Crystal; Case; Theory; Remark; d_min(N_ads···Cl_surf), nonbonded [angstrom]; Largest adsorption-induced change in N-O bond length [angstrom]; Maximum change in N–N bond length upon adsorption [angstrom]
N2O on the Si(100)-(2×1):Cl surface, one Cl on every dimer atom; molecular adsorbate, areal density 0.85 nm⁻²; r2SCAN+rVV10; at best metastable, as a reacted form is lower in r2SCAN+rVV10; 3.38; 0.001; 0.000